First-principles data

When gaseous [In(SiH3)3]2 is calculated with PBE0-D3(BJ), the dipole moment is 1.36 D, the HOMO energy is -7.03 eV, the calculated HOMO-LUMO gap is 5.21 eV, the zero-point energy is 383.2 kJ/mol, the standard entropy at 298 K is 682 J/(mol K) and the harmonic wavenumber of the strongest infrared band is 832 cm-1.
We ran ωB97M(2)//PBE0-D3(BJ) on the gas-phase reaction CH3C(CH2)NH2 → CH3C(CH2)NH + H and found that its reaction enthalpy at 298 K is 375.7 kJ/mol.